RPBE run on phosphorus substituted for nickel at the (111) twin boundary in MnP-structured NiSi, with 0.88 solute atoms per square nanometre (remark: not checked against measurements) finished: ΔE_seg, most stable site, referenced to the like site in bulk NiSi (negative for binding) = -1.24 eV